Crystal & System & Functional & Result \\
\hline
first intermediate in the aqueous cleavage of the Si-Cl bond of SiCl3-Cl by water (helped by HF) & 3 further explicit waters, etchant at 1 mol/L, associative path; at this point: adduct & ωB97M-V/SMD//B3LYP-D4 & bond order (Wiberg) of the Si–Cl linkage to the departing fragment 0.60; charge of the central Si in Knizia's intrinsic atomic orbital scheme 1.29 e; q_IAO(leaving Cl) -0.48 e; Si-F WBO (newly formed bond) 0.48 \\
the intermediate in the aqueous cleavage of the Si-Cl bond of SiH(SiH3)2-Cl (a cluster model of silicon after a halogen's etch) by HF & 3 further explicit waters, etchant at 1 mol/L, associative path; at this point: adduct & ωB97M-V/SMD//B3LYP-D4 & bond order (Wiberg) of the Si–Cl linkage to the departing fragment 0.23; charge of the central Si in Knizia's intrinsic atomic orbital scheme 0.64 e; q_IAO(leaving Cl) -0.69 e; Si-F WBO (newly formed bond) 0.48 \\
intermediate in the aqueous cleavage of the Si-Cl bond of Si(OSiH3)(OH)2-Cl (a cluster model of SiO2 with leftover Cl) by HF2⁻ & 3 further explicit waters, etchant at 1 mol/L, associative path; at this point: adduct & ωB97M-V/SMD//B3LYP-D4 & bond order (Wiberg) of the Si–Cl linkage to the departing fragment 0.49; charge of the central Si in Knizia's intrinsic atomic orbital scheme 1.82 e; q_IAO(leaving Cl) -0.60 e; Si-F WBO (newly formed bond) 0.48 \\
second transition state in the aqueous cleavage of the Si-Cl bond of Si(OSiH3)(OH)2-Cl (a cluster model of SiO2 with leftover Cl) by acid hydrolysis with H3O⁺ & 3 further explicit waters, etchant at 1 mol/L, associative path; at this point: Si-Cl breaks and H transfer & ωB97M-V/SMD//B3LYP-D4 & bond order (Wiberg) of the Si–Cl linkage to the departing fragment 0.37; charge of the central Si in Knizia's intrinsic atomic orbital scheme 1.85 e; q_IAO(leaving Cl) -0.66 e \\
first transition state in the aqueous cleavage of the Si-Cl bond of Si(OSiH3)2(OH)-Cl (a cluster model of SiO2 with leftover Cl) by HF & 3 further explicit waters, etchant at 1 mol/L, associative path; at this point: Si-F forms and 2 H transfers & ωB97M-V/SMD//B3LYP-D4 & bond order (Wiberg) of the Si–Cl linkage to the departing fragment 0.73; charge of the central Si in Knizia's intrinsic atomic orbital scheme 1.77 e; q_IAO(leaving Cl) -0.44 e; bond order (Wiberg) of the nascent Si–F bond 0.19 \\
intermediate in the aqueous cleavage of the Si-Cl bond of SiCl(OH)2-Cl by HF & 3 further explicit waters, etchant at 1 mol/L, associative path; at this point: adduct & ωB97M-V/SMD//B3LYP-D4 & bond order (Wiberg) of the Si–Cl linkage to the departing fragment 0.82; charge of the central Si in Knizia's intrinsic atomic orbital scheme 1.70 e; q_IAO(leaving Cl) -0.39 e; Si-F WBO (newly formed bond) 0.53 \\
second transition state in the aqueous cleavage of the Si-Cl bond of SiCl3-Cl by acid hydrolysis with H3O⁺ & 3 further explicit waters, etchant at 1 mol/L, associative path; at this point: Si-Cl breaks and 2 H transfers & ωB97M-V/SMD//B3LYP-D4 & bond order (Wiberg) of the Si–Cl linkage to the departing fragment 0.56; charge of the central Si in Knizia's intrinsic atomic orbital scheme 1.28 e; q_IAO(leaving Cl) -0.49 e \\
the first transition state in the aqueous cleavage of the Si-Cl bond of Si(OSiH3)3-Cl (a cluster model of SiO2 with leftover Cl) by HF2⁻ & 3 further explicit waters, etchant at 1 mol/L, associative path; at this point: Si-F forms & ωB97M-V/SMD//B3LYP-D4 & bond order (Wiberg) of the Si–Cl linkage to the departing fragment 0.74; charge of the central Si in Knizia's intrinsic atomic orbital scheme 1.77 e; q_IAO(leaving Cl) -0.43 e; bond order (Wiberg) of the nascent Si–F bond 0.14 \\
intermediate in the aqueous cleavage of the Si-Cl bond of SiCl2(OH)-Cl by F⁻ & 3 further explicit waters, etchant at 1 mol/L, associative path; at this point: adduct & ωB97M-V/SMD//B3LYP-D4 & bond order (Wiberg) of the Si–Cl linkage to the departing fragment 0.59; charge of the central Si in Knizia's intrinsic atomic orbital scheme 1.53 e; q_IAO(leaving Cl) -0.55 e; Si-F WBO (newly formed bond) 0.59 \\